Simulation summary

At the HSE level, V_C close to the interface between nitrided SiO2 and the polar faces of 4H-SiC (6.4 Å into the 4H-SiC from interface 1, the Si face, (0001), of 4H-SiC against nitrided SiO2, at a site bonded to 4 Si) (remark: one site in one model) shows a net spin magnetic moment in charge state +2 of 0.00 Bohr magnetons and a shortest Si-Si distance across the vacancy in charge state +2 of 3.20 Å. According to HSE, N at the O site near the Al0.25Ga0.75N(0001) interface with Al2O3 on top (depth 1.7 Å in a-Al2O3 from interface 2 with the N face (000-1) of Al0.25Ga0.75N, site with 3 Al neighbours) (remark: one site in one model) has a net spin magnetic moment in charge state +3 of 0.00 Bohr magnetons, a shortest bond distance from the N atom, to a neighbouring O, charge state +3 of 1.209 Å and an IAO charge of the N atom, charge state +3 of -0.13 e. At the HSE level, Si on Ga's site with added H near the interface of pseudomorphic Al0.25Ga0.75N on GaN(0001) (4.2 Å into the Al0.25Ga0.75N from interface 1, the Ga face, (0001), of GaN against Al0.25Ga0.75N) (remark: one site in one model) shows a net spin magnetic moment in charge state 0 of 0.00 Bohr magnetons. According to HSE, an As dangling bond (backed by three Ga) with added OH near the interface of HfO2 on GaAs(110) (1.1 Å into the GaAs from interface 2, the lower (110) face of GaAs against HfO2) (remark: one site in one model; the passivant doesn't stay bonded at the defect; the defect moves or rebonds away from this site; its depth differs with its charge) has a net spin magnetic moment in charge state -2 of 0.00 Bohr magnetons. According to HSE, oxygen vacancy near the HfO2/Ge(001) interface (5.7 Å inside amorphous HfO2 from interface 1 between HfO2 and the upper (001) surface of Ge, 3-fold Hf-coordinated site) (remark: one site in one model) has a net spin magnetic moment in charge state +2 of 0.00 Bohr magnetons and a shortest Hf-Hf distance across the vacancy in charge state +2 of 3.74 Å. At the HSE level, W-site Si paired with a neighbouring Se vacancy in free-standing ML 2H-WSe2 (remark: such sites, shapes and spins missed their lab check) shows a total spin magnetization for charge state -1 of 1 Bohr magnetons, a d_NN(Si–Se), q = -1 of 2.37 Å, an atomic charge of Si by Bader partitioning, total charge -1 of 1.72 e, a total spin magnetization for charge state -2 of 0.0 Bohr magnetons, a d_NN(Si–Se), q = -2 of 2.38 Å and an atomic charge of Si by Bader partitioning, total charge -2 of 1.59 e. At the HSE level, Al substituting for Si near the Si3N4/Al0.25Ga0.75N interfaces on both polar faces (1.7 Å inside a-Si3N4, from interface 1, the metal face (0001) of Al0.25Ga0.75N against Si3N4, at a 4-fold N-coordinated site) (remark: one site in one model) shows a net spin magnetic moment in charge state -1 of 0.00 Bohr magnetons, a shortest bond distance from the Al atom, to a neighbouring N, charge state -1 of 1.813 Å and an IAO charge of the Al atom, charge state -1 of 1.09 e. According to HSE, a near-interfacial (V_O + N) defect in the a-Al2O3/bixbyite In2O3(001) heterostructure (4.7 Å deep in bixbyite-phase In2O3, relative to interface 1) (remark: one site in one model; the passivant doesn't stay bonded at the defect) has a net spin magnetic moment in charge state +5 of 0.00 Bohr magnetons, a shortest bond distance from the N atom, to a neighbouring O, charge state +5 of 1.214 Å and an IAO charge of the N atom, charge state +5 of 0.37 e. According to HSE, a silicon vacancy near the interface between SiO2 and Si(001) in model 3 (Δz = 3.4 Å into Si from interface 1, site with coordination 4 (all Si)) (remark: one site in one model) has a net spin magnetic moment in charge state -2 of 0.00 Bohr magnetons and a shortest Si-Si distance across the vacancy in charge state -2 of 3.37 Å. According to HSE, an Si₂=O• centre in place of the Si₂=N• dangling bond near the interface of Si3N4 on the polar faces of GaN (2.5 Å into amorphous Si3N4 from interface 2 (N face, (000-1), of GaN)) (remark: one site in one model) has a net spin magnetic moment in charge state +2 of 0.00 Bohr magnetons, a shortest bond distance from the O atom, to a neighbouring N, charge state +2 of 1.469 Å and an IAO charge of the O atom, charge state +2 of -0.55 e. At the HSE06+D3(BJ) level, interstitial H near the interface of amorphous Al2O3 on SnO(001) (5.3 Å deep on the SnO side of interface 2, q = +1 bonds to 1 O, q = -1 bonds to 2 Sn) (remark: one site in one model) shows a net spin magnetic moment in charge state +1 of 0.00 Bohr magnetons, a shortest bond distance from the H atom, to a neighbouring O, charge state +1 of 0.984 Å and an IAO charge of the H atom, charge state +1 of 0.32 e. At the HSE level, W substituting for Zn, with H added, near the a-Al2O3/a-InGaZn4O7 interface (in the amorphous InGaZn4O7, 2.7 Å away from interface 1) (remark: one site in one model) shows a net spin magnetic moment in charge state +5 of 0.00 Bohr magnetons.